First-principles data

Ba2Hf2O5S [Pmmm] by PET-OMat-S (machine-learned potential) -> V/N 17 Å³/atom